First-principles data

- Hf₀.₅Zr₀.₅O₂:Gd (12.5 cat%) in the monoclinic P21/c phase with compensating V_O on 3.12% of sites, epitaxial constraint: polar phase (001), biaxial strain -2%, orientation of lowest energy for this phase, 1 SQS, Hf₁₄Zr₁₄Gd₄O₆₂: r2SCAN+rVV10 (remark: not checked against measurements) ΔE relative to the polar Pca2_1 film 2.9 meV per formula unit
- Ti-doped antipolar orthorhombic Pbca Hf₀.₅Zr₀.₅O₂ with 12.5% of the cation sites occupied by Ti, epitaxial constraint: polar phase (001), biaxial strain 0%, orientation of lowest energy for this phase, 1 SQS, Hf₁₄Zr₁₄Ti₄O₆₄: LDA (remark: not checked against measurements) ΔE relative to the polar Pca2_1 film -11.4 meV per formula unit